DFT results

quartz (SiO2) (P3221), H_i–P_Si complex, spin magnetic moments of 0 and 1 μB in charge states +2 and +1, respectively; DD-r2SCAN (remark: it has rearranged away from the named sites; one charge is never the lowest (negative U); the pair isn't bound at some charges; one vibration describes it poorly; such values missed their lab check); Huang–Rhys S of the final charge state +2 after a vertical transition at the geometry of charge state +1 72; effective vibrational energy ħΩ of the charge +2 state along the +2/+1 configuration coordinate 68 meV; effective vibrational energy ħΩ of the charge +1 state along the +2/+1 configuration coordinate 41 meV